First-principles data

Q: What does r2SCAN ΔSCF on r2SCAN+rVV10 geometries give for a surface As atom (bonded to 3 Ga, and to Si of the adsorbate; 0.4 Å below the adsorbate-free surface's top heavy atom) beside reacted SiCl4 (split into Cl3Si (on As) and Cl (on Ga)) on bare GaAs(110) (coverage 0.74 per nm²) (remark: its lab check passed, but had no case like this; other products may be lower)?
A: The As 3d5/2 BE shift from the substrate signal is 0.64 eV, the As 3d5/2 initial-state shift vs. the substrate line is 0.40 eV and the screening component of the substrate-referenced arsenic 3d5/2 binding-energy shift is 0.24 eV.